Simulation summary

1. Cs6BiSbTe6 (R3m): PBEsol+D3(BJ) (remark: doubtful: it includes the strain energy of another functional's geometry) enthalpy of mixing ΔH_mix from the R3m end members Cs3SbTe3 and Cs3BiTe3 0.875 meV/atom